- gas-phase reaction GaCl2(NHEt) → GaHCl2 + HN=CHMe: ωB97M(2)//PBE0-D3(BJ) (remark: not checked against measurements) one-step activation enthalpy at 298 K 164.4 kJ mol⁻¹
- silanol-terminated SiO2 (α-cristobalite, (101) face) with 4.9 single ≡Si–OH sites per nm², V atom (in Cl2OV; bonded to O and 2 Cl, and to O of the surface) of the adsorbed product of the step O-H* + VOCl3 → O-VOCl2* + HCl, coverage 0.61 per nm²: r2SCAN on r2SCAN+rVV10 geometries (remark: the product may have lower forms; less sure, as electrons probably drifted into a level that the hole pulls down) Bader charge on core-ionised V, counting the hole's positive charge 1.76 e, gain in QTAIM electron population of the adsorbate due to the core hole (exaggerates the charge transfer) 0.47
- clean (110) surface of NiAl, C atom (bonded to 3 H and C; one of 2 alike) of intact adsorbed acetone, coverage 1.08 per nm²: r2SCAN ΔSCF on r2SCAN+rVV10 geometries (remark: not checked against measurements) core-level C 1s binding-energy shift (relative to C bonded to 3 H and C in gaseous acetone, after adding the adsorbate-free surface's work function) -2.09 eV, initial-state part of the C 1s shift (relative to C bonded to 3 H and C in gaseous acetone, after adding the adsorbate-free surface's work function) 0.43 eV, final-state (screening) part of the C 1s shift (relative to C bonded to 3 H and C in gaseous acetone, after adding the adsorbate-free surface's work function) -2.52 eV
- indium tantalum sulfide InTaS2 (No. 187), r2SCAN structure: r2SCAN+SOC vF (Fermi-surface average) 6.37 ×10⁵ m/s
- a free-standing (001) film of 6 cation layers cut from monoclinic (P21/c) ZrO2, with 1 HF taken up on each face per 27 Å² cell: one-shot HSE06 on r2SCAN+rVV10 orbitals and geometries (remark: not checked against measurements) specific surface energy (mean of both faces, relative to the crystal and free HF at 0 K) 0.1 J m-2, energy measured from the monoclinic (P21/c) bulk and a reservoir of free HF at 0 K 31.4 meV per cation, reaction energy per HF taken up by the bare film (negative if exothermic) -2.285 eV
- wurtzite GaN with Zn on 33.3% of the cation sites and Ta on 16.7% of the cation sites, stress-free, one quasi-random Ga24Zn16Ta8N48 cell, single domain: r2SCAN+rVV10 (remark: this method missed its lab check) d33 8.2 pm/V, d31 -3.1 pm/V, d15 -2.7 pm/V, clamped-film piezoelectric coefficient d33,f along c 5.59 pm/V
- Ir (iridium) (No. 225): PBEsol + non-self-consistent spin-orbit coupling on rescaled r2SCAN geometries (remark: not checked against measurements) bulk ballistic G/A along [10-1] (T = 300 K) 1.94 ×10¹⁵ S/m²
- thermal ALD of CoAl on Al/Co-terminated CoAl(110) from Co(CO)3(NO), then Al(CH3CH(CH2)CH3)3, doses: 10 Pa for 2 s then 100 Pa for 10 s, with 5 s purges: a mean-field microkinetic model on r2SCAN+rVV10//rev-vdW-DF2 (worse than guessing on published processes) (remark: this model missed its lab check; growth from the precursor alone may be false; the model has no sink for the precursor's carbon, so any that stays limits growth; saturation is unsure, as dense layers rebuild the surface; the slab's lower magnetic state isn't used; no growth of CoAl, with solid Al2O3 favoured; that may be false, as this functional puts deposition too far uphill; not yet steady) net areal density of Al atoms added per cycle at 400 °C 0.065 atoms/nm², net areal density of Co atoms added per cycle at 400 °C 0.065 atoms/nm²
- clean Cu(111) vs. amorphous SiO2 with 4.1 OH/nm², initial uptake of tetraisopropoxohafnium after the inhibitor (dimethylamino)trimethylsilane (100 Pa; a layer with a one-molecule gap in each cell wherever it stays), precursor at 10 Pa: transition-state theory on rev-vdW-DF2//r2SCAN+rVV10 (no better than guessing on published processes) (remark: this method missed its lab check on sticking probabilities; first steps on ideal surfaces, not a film's selectivity; one patch of a glass that a learned potential made; the limits are for a further step that takes 1 s or no time; the slab has a lower form; this approach missed its lab check on selectivity; uptake on Cu(111) may be too high; uptake on SiO2 is rough) lower bound on the base-10 logarithm of the uptake rate on Cu(111) relative to SiO2 at 150 °C 0.7, lower bound on the base-10 logarithm of the uptake rate on Cu(111) relative to SiO2 at 250 °C 0.7, upper estimate of log10 of the uptake rate on Cu(111) relative to SiO2 at 150 °C 3.4, upper estimate of log10 of the uptake rate on Cu(111) relative to SiO2 at 250 °C 3.9
- Si (Fd-3m), ordered alloy with Ti on 1 of 16 Si sites, neutral Si15Ti cell of symmetry F-43m, in tension along [111], other stresses relaxed: DFT-r2SCAN separation of the neighboring silicon atoms pulled apart most under tensile loading to 0% strain 2.376 angstrom, separation of the neighboring silicon atoms pulled apart most under tensile loading to 1% strain 2.391 angstrom, separation of the neighboring silicon atoms pulled apart most under tensile loading to 2.5% strain 2.416 angstrom, separation of the neighboring silicon atoms pulled apart most under tensile loading to 5% strain 2.460 angstrom, separation of the neighboring silicon atoms pulled apart most under tensile loading to 7.5% strain 2.512 angstrom, separation of the neighboring silicon atoms pulled apart most under tensile loading to 10% strain 2.571 angstrom
- the reaction CHCCHCO* → CCCHCO* + H* on Ru(10-11): rev-vdW-DF2 (remark: this method missed its lab check) barrier height from the adsorbed reactant to the transition state 0.96 eV, apparent activation barrier, referenced to the gas-phase reactant -4.28 eV
- wz-AlN:Sc (25 at.% of cations) with Sc in unbroken [0001] columns, stress-free, Al36Sc12N48 cell, uniform polarization reversal through the layered hexagonal structure: DFT (LDA) (remark: not checked against measurements) polarization switching barrier 94.9 meV per formula unit, energy of the polarization-reversed state with respect to the starting state, for a fixed dopant arrangement 0.0 meV per formula unit
- the aqueous cleavage of the Si-N bond of SiF3-NHSiH3 (a cluster model of silicon nitride) by NH2OH (by its O), 3 further explicit waters, etchant at 1 mol/L, associative path: ωB97M-V/SMD//B3LYP-D4 (remark: this method missed its lab check) ΔGRC relative to isolated reactants (T = 25 °C) 25.2 kJ mol⁻¹, free energy of intermediate 1 (adduct) at 25 °C with respect to the separated reactants 16.9 kJ mol⁻¹, Gibbs energy ΔG of transition state 2 (transfer of hydrogen) relative to the infinitely separated reactants at 25 °C 26.8 kJ mol⁻¹, ΔG(separated reactants → adduct Int2) at 25 °C -18.6 kJ mol⁻¹, Gibbs free energy of TS3 (Si-O bond formation) relative to the separated reactants at 25 °C 15.7 kJ mol⁻¹, G(INT3, adduct) − G(separated reactants) at 25 °C 4.6 kJ mol⁻¹
- low-density non-crystalline InGaZnO4 (mass density 5.53 g/cm³), O atom (bonded to 1 In, 1 Ga and 1 Zn; 2.71 Å from the defect) at an O vacancy (charge 0; the missing O was bonded to 3 In and 1 Ga; nearest metals In at 1.7 Å, Ga at 1.8 Å, In at 2.4 Å, In at 2.6 Å and Zn at 3.3 Å): HSE06 on r2SCAN geometries (remark: such values missed their lab check; a learned potential made the glass) electric quadrupole coupling constant C_Q of the O-17 nucleus 5.14 MHz
- a-In–Ga–Zn–O with cation ratio In:Ga:Zn = 5:1:6, O atom (bonded to 2 In and 2 Zn at 1.90 to 2.21 Å), defect-free, quenched sample 4: LAK on r2SCAN geometries (remark: such values missed their lab check; a learned potential made the glass) electric quadrupole coupling constant C_Q of the O-17 nucleus 1.08 MHz
- the gas-phase protolysis TaI5 + HCl → TaClI4 + HI: PBE0-D3(BJ)//ωB97X-D3(BJ) (remark: the same calculation in ωB97M-V missed its lab check on transition metals' reaction enthalpies) ΔrH(298 K) -11.7 kJ mol⁻¹
- Be–Rh pair (neutral atoms, isolated), lowest electronic state found, spin-unrestricted: scalar-relativistic r2SCAN ⟨S^2⟩ at 1.5 Å separation 0.80, ⟨S^2⟩ at 1.6 Å separation 0.83
- NiSi (nickel monosilicide) (No. 62), V_Si–H complex, H next to 3 Ni: DFT-r2SCAN (remark: rough, from a coarse k-mesh) relaxation volume -4.0 Å³
- loss of one H atom from adsorbed CH2 to the Mo(110) surface, leaving CH* and H*: harmonic transition-state theory on optB88-vdW//rev-vdW-DF2 (remark: the same calculation in rev-vdW-DF2 missed its lab check on barriers) log₁₀ of the forward rate constant kf (s⁻¹) at 200 °C 11.0, log₁₀ of the forward rate constant kf (s⁻¹) at 300 °C 11.2, log₁₀ of the forward rate constant kf (s⁻¹) at 400 °C 11.4, log10 of the reverse rate constant in s⁻¹ at 300 °C, per site at unit coverages 4.6
- a-In–Ga–Zn–O with cation ratio In:Ga:Zn = 2:3:1, O atom (bonded to 3 Ga at 1.83 to 1.96 Å), defect-free, quenched sample 2: HSE06 on r2SCAN geometries (remark: such values missed their lab check; a learned potential made the glass) electric quadrupole coupling constant C_Q of the O-17 nucleus 5.46 MHz
- Tc–Pd pair (neutral atoms, isolated), lowest electronic state found, classical scattering by the repulsive part of the potential, Pd striking Tc at rest, by laboratory energy: scalar-relativistic r2SCAN (remark: not checked against measurements) nuclear stopping cross section at 209 eV 479 eV Å², nuclear stopping cross section at 626 eV 953 eV Å², nuclear stopping cross section at 2087 eV 1870 eV Å², nuclear stopping cross section at 6261 eV 3070 eV Å²
- monoclinic hafnium dioxide, missing Hf atom, charge +1, spin 1/2, about C1 symmetry, nucleus: Hf with 7 O at 2.01 to 2.36 Å, 2.1 Å from the atom with the most spin: PBEsol on HSE06 geometries (remark: a lower, rearranged state exists; the state is in doubt) spin density integrated over the atom's Voronoi cell -0.009 electrons
- the gas-phase dissociative ionization e⁻ + Ta(SH)5 → Ta(SH)4⁺ + SH + 2 e⁻: ωB97M-V//ωB97X-D3(BJ) (remark: not checked against measurements) thermochemical onset at 0 K 9.37 eV
- gaseous GaBrI, name: bromoiodogallium: ωB97M-V//ωB97X-D3(BJ) cation relaxation energy (E_relaxed − E_neutral geometry) -1.02 eV, negative-ion energy change on relaxing from the neutral's geometry -0.70 eV